Simulation summary

Formula, Symmetry, Method, Remark, Result, lab value
YLiSe2 (yttrium lithium selenide), P-3m1, GGA-PBEsol, -, elastic stiffness coefficient c13 11.50 GPa; elastic stiffness coefficient c33 80.27 GPa; elastic stiffness coefficient c44 19.33 GPa; Poisson's ratio (Hill) 0.231; longitudinal sound velocity vl (polycrystalline) 4.102 km s⁻¹; shear sound speed (polycrystalline) 2.426 km s⁻¹, -
ordered Rb1.5K0.5Se, P-4m2, GGA-PBEsol, -, elastic stiffness coefficient c13 10.12 GPa; elastic stiffness coefficient c33 27.66 GPa; elastic stiffness coefficient c44 6.30 GPa; Poisson's ratio (Hill) 0.304; longitudinal sound velocity vl (polycrystalline) 2.875 km s⁻¹; shear sound speed (polycrystalline) 1.527 km s⁻¹, -
ordered LuTlS0.5Se1.5, P3m1, GGA-PBEsol, -, elastic stiffness coefficient c13 30.83 GPa; elastic stiffness coefficient c33 90.17 GPa; elastic stiffness coefficient c44 27.11 GPa; Poisson's ratio (Hill) 0.263; longitudinal sound velocity vl (polycrystalline) 3.188 km s⁻¹; shear sound speed (polycrystalline) 1.808 km s⁻¹, -
Ca2SeH2, I4/mmm, GGA-PBEsol, -, elastic stiffness coefficient c13 24.64 GPa; elastic stiffness coefficient c33 89.56 GPa; elastic stiffness coefficient c44 21.66 GPa; Poisson's ratio (Hill) 0.259; longitudinal sound velocity vl (polycrystalline) 5.290 km s⁻¹; shear sound speed (polycrystalline) 3.015 km s⁻¹, -
SnPtS4 (tin platinum sulfide), P-3m1, rev-vdW-DF2, -, elastic stiffness coefficient c13 21.06 GPa; elastic stiffness coefficient c33 27.22 GPa; elastic stiffness coefficient c44 14.45 GPa; Poisson's ratio (Hill) 0.238, -
CaPdAlGe (calcium palladium aluminum germanide), R3m, GGA-PBEsol, -, elastic stiffness coefficient c13 38.27 GPa; elastic stiffness coefficient c33 76.62 GPa; elastic stiffness coefficient c44 32.11 GPa; unscreened plasma energy averaged over polarisation directions 4.658 eV; ωp (basal plane) 4.897 eV; c-axis unscreened plasma energy 4.138 eV, -
Hf3SSe5, P3m1, r2SCAN+rVV10, -, elastic stiffness coefficient c13 8.54 GPa; elastic stiffness coefficient c33 36.74 GPa; elastic stiffness coefficient c44 10.93 GPa; Poisson's ratio (Hill) 0.214, -
CsRbCaH4 (cesium rubidium calcium hydride), I4mm, PBEsol+D3(BJ), -, elastic stiffness coefficient c13 7.77 GPa; elastic stiffness coefficient c33 41.63 GPa; elastic stiffness coefficient c44 7.81 GPa; Poisson's ratio (Hill) 0.239; longitudinal sound velocity vl (polycrystalline) 3.477 km s⁻¹; shear sound speed (polycrystalline) 2.035 km s⁻¹, -
HfRuVSi2, I-4m2, GGA-PBEsol, -, elastic stiffness coefficient c13 180.6 GPa; elastic stiffness coefficient c33 303.7 GPa; elastic stiffness coefficient c44 20.23 GPa; highest spin magnetic moment among all atomic sites 0.505 Bohr magnetons; Poisson's ratio (Hill) 0.424; longitudinal sound velocity vl (polycrystalline) 4.959 km s⁻¹, -
Fe6PbSi (iron lead silicide), P4/mmm, r²SCAN, doubtful: it relaxed to a cell whose proportions differ from the given one's by over 8%, elastic stiffness coefficient c13 119.9 GPa; elastic stiffness coefficient c33 170.6 GPa; elastic stiffness coefficient c44 88.94 GPa; highest spin magnetic moment among all atomic sites 2.762 Bohr magnetons; Poisson's ratio (Hill) 0.388; longitudinal sound velocity vl (polycrystalline) 4.630 km s⁻¹, -
MgSiO3, R32, r²SCAN, -, elastic stiffness coefficient c13 110.1 GPa; elastic stiffness coefficient c33 496.0 GPa; elastic stiffness coefficient c44 138.4 GPa; Poisson's ratio (Hill) 0.246; longitudinal sound velocity vl (polycrystalline) 10.38 km s⁻¹; shear sound speed (polycrystalline) 6.024 km s⁻¹, "MgSiO3 (bridgmanite, Pnma): longitudinal speed of sound = 10.94 km/s; MgSiO3 (orthorhombic): Poisson's ratio = 0.216 (single crystal, 298 K, Hill average from single-crystal elastic constants, Brillouin scattering); MgSiO3 (perovskite, Pnma): transverse speed of sound = 6.69 km/s (298 K)"
MgCd4ZnSe6 (magnesium cadmium zinc selenide), P3m1, GGA-PBEsol, -, elastic stiffness coefficient c13 37.35 GPa; elastic stiffness coefficient c33 88.21 GPa; elastic stiffness coefficient c44 13.61 GPa; Poisson's ratio (Hill) 0.362; longitudinal sound velocity vl (polycrystalline) 3.748 km s⁻¹; shear sound speed (polycrystalline) 1.745 km s⁻¹, -